First-principles data

SrMg2Pt [R3m], In substituting for Mg (site 2 of 2), 6.25% In by MS-B86bl → density of electronic states g(E) within roughly 0.4 eV on either side of the Fermi level 0.545 states/eV per atom